Simulation summary

r2SCAN run on AuHfSi [Pnma] finished: permittivity at 633 nm (ε1) = 11, permittivity at 633 nm (ε2) = 22
r2SCAN run on Ag6Au2Zn [C2/m] finished: permittivity at 633 nm (ε1) = -17, permittivity at 633 nm (ε2) = 4.9
r2SCAN run on Ge3RhY [P2/m] finished: permittivity at 633 nm (ε1) = 5.3, permittivity at 633 nm (ε2) = 15
r2SCAN run on AlCuGaV [Pmmm] finished: permittivity at 633 nm (ε1) = 8.8, permittivity at 633 nm (ε2) = 17